Calculated properties

FeGa2Te5 (R-3m); r²SCAN+rVV10; mean atomic volume: 26.2 Å³ per atom